Computed values

With ωB97M-V//ωB97X-D3(BJ), we obtain for the gas-phase dissociation AlH2(CF3)⁺ (rearranged) → AlH2⁺ + CF3 (remark: not checked against measurements) a dissociation energy (T = 0 K) of 0.77 eV. Calculations on N on Al's site in wurtzite AlN (space group P63mc) (charge -3, spin 1/2, about C1 symmetry, nucleus: N with 1 N at 1.34 Å and 2 Al at 1.79 to 1.97 Å, part of the defect and with the most spin) with DD-PBE0 on HSE06 geometries yield an isotropic hyperfine parameter A_iso of ¹⁴N of 22.0 MHz, a ¹⁴N anisotropic hyperfine constant b (A∥ = a + 2b) of 23.5 MHz, a ¹⁴N quadrupole coupling constant e²qQ/h of -4.46 MHz and a Voronoi spin population of the atom of 0.442 electrons. With dielectric-dependent range-separated hybrid r2SCAN, we obtain for free-standing single layer of WSi2N4 with one W atom missing (remark: a further charge may be stable) a maximum stable defect charge q_max of 0.00 e and a stable charge state, min. of -2 e. Calculations on the gas-phase reaction Ga(tBu)3 + NH3 → Ga(tBu)2(NH2) + isobutane with r2SCAN-D4//PBE0-D3(BJ) (remark: not checked against measurements) yield an enthalpy of reaction at 298 K of -93.4 kJ mol⁻¹. With rev-vdW-DF2, we obtain for the decomposition of adsorbed Al(N(CH3)2)F2 to adsorbed AlF2 and N(CH3)2 on aluminum-terminated Al3Ti(110) (remark: this method puts whole depositions too far uphill) a ΔE of reaction with adsorbates at infinite separation of 0.40 eV. With r2SCAN, we obtain for the monoclinic β polymorph of Ga2O3 (C2/m) with Ga-site Mo doping (site fraction 8.33%, dopant density 3.2×10²¹/cm³) (ordered array of neutral impurities, 6 nearest-neighbor O, pure host's r2SCAN lattice, spin-orbit coupling neglected) (remark: not checked against measurements; other states lie between the host-like edges) a calculated doped-supercell band gap (filled to empty bands, sampled k-points) of 0.432 eV. Calculations on the reaction MoHOBr2* + H2 → MoH2OBr* + HBr on Si(100)-(2×1), with one H on each dimer atom, carrying the product of MoO2Br2 → MoOBr2(H)* + O* (with what it took from the surface in brackets) (cell footprint 1.18 nm²) with r2SCAN+rVV10 yield a bond distance of the new Mo-H bond in the final state of 1.70 Å. Calculations on a Ti substitutional on Ce in ceria (CeO2) with DD-RSH-CAM (remark: this method missed its lab check) yield a most positive thermodynamically stable charge state of 4 e and a lowest charge state that is stable of 0.00 e. With ωB97X-D3(BJ), we obtain for gaseous Ti(CF3)(OMe)3⁻ (doublet, anion of: trimethoxo(trifluoromethyl)titanium) a Ti–C distance (center to ligand) of 2.231 Å, a center-to-ligand d_min(Ti–O) of 1.879 Å, a longest Ti–O distance from the central atom to a ligand of 1.908 Å, a C-Ti-O bond angle (min.) of 103 °, a maximum C-Ti-O angle of 105 ° and a minimum bond angle θ(O–Ti–O) of 109 °. With ωB97M-V//ωB97X-D3(BJ), we obtain for the gas-phase dissociation HfMeF2⁻ → HfMeF + F⁻ (remark: not checked against measurements; the spin-orbit correction may lower a closed shell slightly too much) a dissociation energy (T = 0 K) of 4.31 eV. With PBE0-D3(BJ)//ωB97X-D3(BJ), we obtain for the dipolar dissociation (DD) channel e⁻ + PF2Br → Br⁻ + [PF2]⁺ + e⁻ (gas phase) (remark: not checked against measurements) a thermochemical threshold Eth(0 K) of 8.73 eV. With r2SCAN ΔSCF on r2SCAN+rVV10 geometries, we obtain for a Mo atom (in Cl4Mo; bonded to 4 Cl, and to 3 O of the surface) of the adsorbed product of the step MoCl5 → MoCl4* + Cl* on Al2O3(0001) (α phase, clean surface) (coverage = 0.73/nm2) (remark: not checked against measurements; the product may have lower forms; less sure, as electrons probably drifted into a level that the hole pulls down; about the mean of a spin-split line; functionals disagree widely; less sure for a transition metal in a compound) a core-level Mo 3d5/2 binding-energy shift (relative to Mo bonded to 6 C in gaseous hexacarbonylmolybdenum) of 2.05 eV and a final-state (screening) part of the Mo 3d5/2 shift (relative to Mo bonded to 6 C in gaseous hexacarbonylmolybdenum) of -1.34 eV. With B3LYP-D4/C-PCM, we obtain for the second transition state in the aqueous cleavage of the Si-O bond of Si(OH)-O at a corner of the cube Si8O12, whose other corners bear H (a cluster model of SiO2) by HF2⁻ (3 further explicit waters, etchant at 1 mol/L, associative path; at this point: Si-O breaks and H transfer) a Si–O(leaving group) distance of 2.029 Å and an imaginary frequency (absolute value) of 163 cm^-1. Calculations on H2* + F* → HF* + H* on Mo(111) with harmonic transition-state theory on r2SCAN+rVV10//rev-vdW-DF2 (remark: the same calculation in rev-vdW-DF2 missed its lab check on barriers; only an estimate, as no saddle converged) yield a 200 °C forward rate constant per site at unit coverages, log10(k/s⁻¹) of 6.8, a 300 °C forward rate constant per site at unit coverages, log10(k/s⁻¹) of 7.9, a 400 °C forward rate constant per site at unit coverages, log10(k/s⁻¹) of 8.7 and a log10 kb (s⁻¹ per site, unit coverages) at 300 °C of 12.7. Calculations on the reaction Co(Me2amd)2* → Co(Me2amd)2(g) (Me2amd = N,N'-dimethylacetamidinate) at the added Co atom (originally bonded to 4 Cl) on CoCl2(10-14) carrying one additional CoCl2 formula unit (simulation cell with a 1.49 nm² cross-section parallel to the surface) with r2SCAN+rVV10 (remark: not checked against measurements; another spin state is close in energy) yield a ΔE_des of the etch product of 2.66 eV. With CCSD(T)//ωB97X-D3(BJ), we obtain for the dissociation of gaseous ScH2(NH2) into ScH2 and NH2 (remark: not checked against measurements) a bond strength (BDE, 0 K) of 4.57 eV.